Calculations on Ag on Ga's site in beta-Ga2O3 [C2/m] (charge 0, spin 1, on the Ga site with 6 O at a mean 2.00 Å, about Cs symmetry, nucleus: Ga with 6 O at 1.93 to 2.09 Å, 3.13 Å from the atom with the most spin, mean of 2 alike) with r2SCAN on HSE06 geometries yield an e²qQ/h for ⁶⁹Ga of 12.0 MHz and a site spin magnetisation (Voronoi-cell integration) of -0.003 electrons.
Calculations on technetium substituting for gallium in hexagonal gallium(III) nitride (charge +2, spin 1, about C3v symmetry, nucleus: Ga with 4 N at 1.92 to 2.02 Å, 3.24 Å from the atom with the most spin, mean of 6 alike) with DFT-HSE06 yield an e²qQ/h for ⁶⁹Ga of 28.5 MHz, a η$_{EFG}$ of 0.17, a site spin magnetisation (Voronoi-cell integration) of 0.012 electrons, a site-projected net spin of s character (PAW sphere) of 0.003 electrons, a p-projected spin magnetization within the atom's PAW sphere of 0.009 electrons and a d-orbital spin population in the atom's PAW sphere of 0.001 electrons.